Simulation summary

Formula & Symmetry & Case & Functional & Remark & Result \\
\hline
single interstitial Nb atom in a-Pd$_{80}$Si$_{20}$ & - & geometry-optimized from the largest cavities, site average & r2SCAN meta-GGA & a learned potential made the glass & Bader effective charge of Nb at the easiest hop's saddle, positive for electron loss 1.53 e; volume of the Bader basin of Nb at the easiest hop's saddle 12.6 Å^3; on-site magnetic moment of niobium at the saddle point of the lowest-activation-energy hop 0 μ_B; distance between Nb and the closest neighboring atom at the saddle point of the lowest-barrier jump 2.44 angstrom \\
hexagonal Re (rhenium) & P6$_{3}$/mmc & substitutional Nb dopant (Nb$_\text{Re}$) & r2SCAN meta-GGA & - & net Bader charge of niobium 1.16 e; atomic magnetic moment of niobium 0 μ_B; V$_{rel}$ 3.4 Å^3; d$_{min}$(Nb-Re) 2.79 angstrom \\